Si(111) surface capped with one H per outermost atom and then modified by adding HF at an areal density of 0.9 nm⁻², recoil ejection of SiF from the surface, COM kick to SiF along the outward normal, 3 Si-Si bonds to slab, group's Si at depth 1.63 Å from topmost atom, A_cell = 1.15 nm², T = 0 K / r2SCAN / mean length of its Si-Si bonds to the surface (before the kick): 2.38 Å / Si-F bond length within the group (before the kick): 1.63 Å / net charge of the group from Bader analysis before the impulse: -0.11 e